Computed values

[PBE] ordered Si0.5Ge0.5 (space group R-3m), neutral Ge vacancy, 52 atoms/cell: mean outward displacement of first-shell atoms from the defect site = -0.280 Å, maximum atomic displacement in the host lattice = 0.351 Å
[LDA] Cl2I2MnPb (space group P2/m): theoretical bandgap = 1.28 eV
[PW91] CoPd (space group Fd-3m), (001) surface, 7.5 Å film: magnetic moment per atom = 1.12 μ_B/atom
[PBEsol] NbSi6V2 (space group C222): electronic density of states near the Fermi level (within about 0.2 eV) = 0.485 states/eV per atom